DFT results

formula  symmetry  system  functional  result
Cl5 Fr2 O1 W1  I4mm  point defect S_O, 1 out of 4  r2SCAN meta-GGA  near-Fermi-level density of states (DOS, window half-width ≈ 0.4 eV) 0.321 states/eV per atom
Hf4 In5 Sc1  P4/mmm  -  SG4  near-Fermi-level density of states (DOS, window half-width ≈ 0.4 eV) 0.716 states/eV per atom
La3Pd  Pnma  -  HISS  near-Fermi-level density of states (DOS, window half-width ≈ 0.4 eV) 0.938 states/eV per atom
Ba1 F1 Mn1 P1  P4/nmm  -  r2SCAN meta-GGA  near-Fermi-level density of states (DOS, window half-width ≈ 0.4 eV) 0.277 states/eV per atom; maximum spin magnetic moment on a single atom 4.310 Bohr magnetons
Au1 Sb2 Sn1  I-42d  -  mBEEF  near-Fermi-level density of states (DOS, window half-width ≈ 0.4 eV) 0.441 states/eV per atom
Al1 Ba2 Ga1  R3m  point defect Cu_Ga, 1 out of 7  HSE06 hybrid DFT  near-Fermi-level density of states (DOS, window half-width ≈ 0.4 eV) 0.686 states/eV per atom
Ge1 In1 La3  Fmmm  -  HSE06 hybrid DFT  near-Fermi-level density of states (DOS, window half-width ≈ 0.4 eV) 0.649 states/eV per atom
Ni7 Ti1  Fm-3m  point defect Mn_Ti, 1 out of 4  r2SCAN+rVV10  near-Fermi-level density of states (DOS, window half-width ≈ 0.4 eV) 0.969 states/eV per atom; spin polarisation of the electronic states near the Fermi level -62.28 %; total spin moment ms of the cell 17.6 Bohr magnetons; maximum spin magnetic moment on a single atom 3.730 Bohr magnetons